Simulation summary

ScNbFeSi2 [C2/m]
functional: r²SCAN
net magnetic moment μ: 0.00 μB/atom

Na2PbS2 [Pbcn]
functional: r2SCAN+rVV10
volume: 24.5 Å³/atom